According to DFT (r2SCAN), Zn2Rh3Mg in No. 123 has a compression modulus of 166 GPa.
At the DFT (r2SCAN) level, Ir3Mn in No. 139 shows a compression modulus of 289 GPa.
According to r2SCAN+rVV10, CuC4N10H10Cl2 in No. 2 has a compression modulus of 21 GPa.
According to DFT (r2SCAN), CsTl3Se2O6 in No. 147 has a compression modulus of 27 GPa.
According to DFT (r2SCAN), Sr3Cu4Al2 in C2/m has a compression modulus of 43 GPa.
According to DFT (r2SCAN), Sr2VO7P in No. 8 has a compression modulus of 71 GPa.
According to DFT (r2SCAN), ZnSrBa2 in No. 123 has a compression modulus of 14 GPa.
At the r2SCAN+U level, NiCoP2O8 in No. 11 shows a compression modulus of 70 GPa.
At the r2SCAN+U level, GaCrGeO6 in P42nm shows a compression modulus of 236 GPa.
According to DFT (r2SCAN), Hf5C4O in C2/m has a compression modulus of 240 GPa.
At the DFT (r2SCAN) level, Zn4Ni5V in No. 123 shows a compression modulus of 180 GPa.
According to DFT (r2SCAN), ZnAgMn in No. 129 has a compression modulus of 94 GPa.
At the DFT (r2SCAN) level, SrMgAu2In in I-4m2 shows a compression modulus of 63 GPa.
At the DFT (r2SCAN) level, Rh2RuNi in No. 123 shows a compression modulus of 268 GPa.
According to DFT (r2SCAN), tetragonal Heusler FeRh2Sb has a compression modulus of 197 GPa.
According to DFT (r2SCAN), IrZrLa in No. 129 has a compression modulus of 98 GPa.
At the DFT (r2SCAN) level, Nb2GaC in R-3m shows a compression modulus of 176 GPa.
At the r2SCAN+U level, Ti2LaBaO6 in No. 123 shows a compression modulus of 184 GPa.
According to DFT (r2SCAN), Ga4Pt2Sr3 in No. 12 has a compression modulus of 56 GPa.
According to DFT (r2SCAN), Ga2Cu2Zr in No. 139 has a compression modulus of 131 GPa.
According to DFT (r2SCAN), CuPt4Mn3 in No. 47 has a compression modulus of 188 GPa.
According to DFT (r2SCAN), RbCON4H in No. 2 has a compression modulus of 18 GPa.
According to DFT (r2SCAN), BaGe3 in No. 194 has a compression modulus of 36 GPa.
According to DFT (r2SCAN), IrSr2O5 in No. 62 has a compression modulus of 100 GPa.